When a fluorine interstitial adjacent to a hydrogen interstitial in monoclinic hafnium oxide in P2₁/c (charge +1, spin 1/2, about C1 symmetry, nucleus: Hf with 7 O at 2.04 to 2.24 Å, 4.25 Å from the atom with the most spin) is calculated with DD-PBE0 on HSE06 geometries (remark: the isotropic part lacks core polarization), the isotropic ¹⁷⁷Hf hyperfine coupling a is 11.2 MHz and the axial ¹⁷⁷Hf hyperfine coupling b (A∥ = a + 2b) is 2.69 MHz.